{"compound": "KRbZrClI₃Br₂", "space_group": "P1", "method": "r2SCAN", "highest phonon frequency at q = 0 for the cell used in the calculation [cm-1]": 296.0, "ΔE_mix vs. Cm Rb₂ZrClI₃Br₂ and Cm K₂ZrClI₃Br₂ [meV per atom]": -0.373}
{"compound": "GeSiS₄", "space_group": "I4̄", "method": "r2SCAN", "volume [Å³/atom]": 23.2}
{"compound": "K3In2Br5", "space_group": "I4/mmm", "method": "HSE06", "lattice parameter a [Å]": 4.722, "c [Å]": 33.38, "density ρ [g/cm^3]": 3.330, "mean nearest-neighbour distance [Å]": 3.332, "shortest K nearest-neighbour distance [Å]": 3.327, "longest center-to-vertex distance in the K coordination polyhedron [Å]": 3.344}
{"compound": "CdZn₃Se₂Te₂", "space_group": "R3m", "method": "HSEsol", "conduction-band effective mass [mₑ]": 0.12}